First-principles data

[r2SCAN+rVV10] otherwise adsorbate-free Si(001) 2×1 surface with one Ge atom in the subsurface directly under the adsorption site, reaction H* + H* → H2(g) (recombinative desorption) at the two atoms of one dimer (Si-H and Si-H), 2.36 nm² surface cell: R(H-H) in the transition-state geometry, new bond = 0.98 angstrom, R(Si-H) in the transition-state geometry, shorter of the two bonds broken = 1.67 angstrom, transition-state interatomic distance of the Si–H bond broken in the reaction, larger of two values = 2.04 angstrom, lower bound on the TS imaginary frequency = 890 cm^-1